Computed values

formula, symmetry, theory, result
KVWO₆, "P2₁2₁2₁, orthorhombic", "at 0 K, r2SCAN", largest clamped Pockels coefficient r 29.82 pm/V; largest clamped n³r over the permittivity along the field 6.53 pm/V; clamped n³r in the best direction 291.8 pm/V
HgO, P3221, "at 0 K, r2SCAN+D4", largest clamped Pockels coefficient r 3.45 pm/V; largest clamped n³r 40.7 pm/V; clamped n³r over the permittivity along the field in the best direction 4.28 pm/V